* a-SiO2 with a surface OH coverage of 4.1 per nm², RuO4 adsorbed on a full inhibitor layer of butyl(dimethylamino)dimethylsilane (bound by SiMe2(nBu)(NMe2) + H* → SiC6H15* + C2H7N; 2.1 per nm²), less one molecule per cell,, 10 Pa gas pressure, 1.45 nm² cell: transition-state theory on optB88-vdW//r2SCAN+rVV10 (remark: not checked against measurements; one patch of a glass that a learned potential made; the slab has a lower form; with estimated vibrations) log10 of the equilibrium fractional coverage by the intact molecule, ignoring reactions (250 °C) -6.6